Calculations on MgSnH6 [P312] with GGA-PBEsol (remark: doubtful) yield a mean electronic dielectric constant ε_∞ of 5.847 and a directionally averaged long-wavelength refractive index of 2.418.
Calculations on SrGe2Te3 [Immm] with GGA-PBEsol (remark: doubtful) yield a mean electronic dielectric constant ε_∞ of 25.78 and a directionally averaged long-wavelength refractive index of 5.077.
Calculations on Hg2Cd5S7 [I-4m2] with r²SCAN (remark: doubtful) yield a mean electronic dielectric constant ε_∞ of 6.522 and a directionally averaged long-wavelength refractive index of 2.554.
Calculations on Cu2CdSiS2Se2 [C2] with GGA-PBEsol (remark: doubtful) yield a mean electronic dielectric constant ε_∞ of 9.146 and a directionally averaged long-wavelength refractive index of 3.024.